DFT results

According to rev-vdW-DF2, arsenic at the selenium position (As_Se) (next to 3 W) in trigonal MoWTe2Se2 (P3m1, #156) (As doping level: 25%) has a calculated highest occupied to lowest unoccupied eigenvalue gap of 0.000 eV.
At the PW91 level, manganese at the cobalt position (Mn_Co) in B20 CoSi (site fraction 1/16) (remark: doubtful: the moment doesn't fit the electron count, so bands are partly filled on this k-mesh) shows a calculated highest occupied to lowest unoccupied eigenvalue gap of 0.000 eV.
At the r²SCAN level, indium at the germanium position (In_Ge) (next to 3 S) in trigonal Ge3SSeTe (P3m1, #156) (site fraction 1/12) shows a calculated highest occupied to lowest unoccupied eigenvalue gap of 0.000 eV.
According to HSE, In substituting for Zn in MgCdZnTe3 (P3m1) (1 in 4) has a calculated highest occupied to lowest unoccupied eigenvalue gap of 0.000 eV.
According to revTPSS, bromine at the sulfur position (Br_S) in a sheet of HfTiS2Se2 (biaxial strain ε∥ = -1.6%, Br doping level 25%) has a calculated highest occupied to lowest unoccupied eigenvalue gap of 0.000 eV.
At the MS2 level, Hg substituting for In (site 3 of 4) in In7AlN8 (P-42m) (14.3% Hg) shows a calculated highest occupied to lowest unoccupied eigenvalue gap of 0.000 eV.
According to WC, tetragonal AgInSe2 (remark: doubtful: the k-points may have missed a band edge, or a crossing of bands) has a calculated highest occupied to lowest unoccupied eigenvalue gap of 0.109 eV.
At the HSE level, Ge substituting for P in Al2NP (P3m1) (1 in 9) shows a calculated highest occupied to lowest unoccupied eigenvalue gap of 0.000 eV.
According to GFN1-xTB (tight binding), triclinic ordered Ge0.75Si0.25 (P-1, #2) has a calculated highest occupied to lowest unoccupied eigenvalue gap of 0.143 eV.
At the B3LYP level, Si substituting for N (site 1 of 3) in Sc4AlInN6 (C2) (1 in 24) shows a calculated highest occupied to lowest unoccupied eigenvalue gap of 1.179 eV, a total spin moment per cell of 1 μ_B and a maximum spin magnetic moment on a single atom of 0.203 μ_B.
According to SCAN, a neutral antimony vacancy (V_Sb) (next to 4 Al) in trigonal GaAl2Sb3 (P3m1, #156) (24-atom supercell) has a calculated highest occupied to lowest unoccupied eigenvalue gap of 0.000 eV.
At the LDA level, lead at the gallium position (Pb_Ga) in rhombohedral GaBP2 (R3m, #160) (site fraction 1/7) shows a calculated highest occupied to lowest unoccupied eigenvalue gap of 0.000 eV.
At the r²SCAN+D3(BJ) level, sulfur at the nitrogen position (S_N) (next to 3 Ga and 3 In) in monoclinic InGaAlN3 (Cm, #8) (+1.5% equibiaxial strain parallel to (11-20), S doping level 16.7%) shows a calculated highest occupied to lowest unoccupied eigenvalue gap of 0.000 eV.
According to r²SCAN, Ga4As3Sb (R3m) has a calculated highest occupied to lowest unoccupied eigenvalue gap of 0.000 eV.
At the HSE06@PBE level, nitrogen at the oxygen position (N_O) (site 1 of 3) in monoclinic Ta2O5 (P2/m, #10) (site fraction 1/20) shows a calculated highest occupied to lowest unoccupied eigenvalue gap of 2.037 eV, a total spin moment per cell of 1 μ_B and a maximum spin magnetic moment on a single atom of 0.266 μ_B.
At the HSE06@PBE level, monoclinic KAuCl4 (P21/c, #14) shows a calculated highest occupied to lowest unoccupied eigenvalue gap of 2.819 eV.
At the r²SCAN level, tin at the bismuth position (Sn_Bi) (next to 3 Sb) in rhombohedral Bi5Sb3 (R3m, #160) (Sn doping level: 10%) shows a calculated highest occupied to lowest unoccupied eigenvalue gap of 0.000 eV.
At the PBE+D3(BJ) level, bromine at the selenium position (Br_Se) (site 1 of 4) in trigonal ordered W0.5Mo0.5Se2 (P-3m1, #164) (site fraction 1/24) shows a calculated highest occupied to lowest unoccupied eigenvalue gap of 0.000 eV.
At the GGA-PBEsol level, a neutral germanium vacancy (V_Ge) (site 6 of 9) in monoclinic ordered Ge0.9Si0.1 (Cm, #8) (30-atom supercell) shows a calculated highest occupied to lowest unoccupied eigenvalue gap of 0.000 eV.
At the rev-vdW-DF2 level, a neutral W vacancy in WMoSeTe3 (P3m1) (24-atom cell) shows a calculated highest occupied to lowest unoccupied eigenvalue gap of 0.000 eV.
According to PBEsol0, a neutral H interstitial in Na2Cu2TeO6 (C2/m) (33-atom cell) has a calculated highest occupied to lowest unoccupied eigenvalue gap of 2.034 eV, a total spin moment per cell of 1 μ_B and a maximum spin magnetic moment on a single atom of 0.727 μ_B.
According to GGA-PBEsol, tetragonal ReSTe (I-4m2, #119) has a calculated highest occupied to lowest unoccupied eigenvalue gap of 0.079 eV.
At the rVV10 level, Y substituting for Hf (site 1 of 2) in Hf3ZrS8 (P-3m1) (1 in 9) shows a calculated highest occupied to lowest unoccupied eigenvalue gap of 0.000 eV.
According to r²SCAN, nitrogen at the carbon position (N_C) (site 2 of 3) in 6H-SiC (P63mc, #186) (N doping level: 16.7%) has a calculated highest occupied to lowest unoccupied eigenvalue gap of 0.000 eV.